1. U₃O₇ (Immm): r²SCAN volume 11.8 Å³/atom